Simulation summary

- bare Ir(111) surface, adsorbed product of the step AlMe2(OiPr) → AlMe(OiPr)* + Me*, θ = 0.98 nm⁻²: r2SCAN on r2SCAN+rVV10 geometries (remark: the product may have lower forms) work function after adsorption 4.64 eV
- Si-terminated bare CoSi2(111) surface (outermost trilayer Si-Co-Si), intact adsorbed HNEtMe, θ = 0.91 nm⁻²: r2SCAN on r2SCAN+rVV10 geometries work function after adsorption 3.94 eV
- O-precovered Ru(0001) (0.25 ML, hcp sites, 2×2), reacted (benzene)(1,3-cyclohexadiene)ruthenium (split into C6H8Ru (on O and Ru) and C6H6 (with no bond to the surface)), θ = 0.99 nm⁻²: r2SCAN on r2SCAN+rVV10 geometries (remark: other products may be lower) work function after adsorption 3.88 eV
- bare Mo(110) surface, intact adsorbed CpH, θ = 0.89 nm⁻²: r2SCAN on r2SCAN+rVV10 geometries work function after adsorption 3.94 eV